When Li-Ti co-doped wurtzite GaN with 4.17% Li and 8.33% Ti on the cation sites (zero external stress, random alloy modelled by one Ga42Ti4Li2N48 SQS) is calculated with DFT (PBEsol) (remark: not checked against measurements), the lattice constant a is 3.193 Å and the c is 5.180 Å.